Formula  Space group  Theory  Volume [Å3/atom]
Be4ReGa  F-43m  MACE-MPA-0 (machine-learned potential)  9.7